DFT results

At the r2SCAN level, Zn_Ru at the Σ3 (112)[1-10] STGB in CsCl-type RuAl (substituting on the most open Ru site, one solute atom per 0.87 nm²) (remark: not checked against measurements; the host has moments that may be an artifact) shows an impurity segregation energy with respect to a substitutional lattice site in bulk RuAl (negative if bound) of -0.11 eV.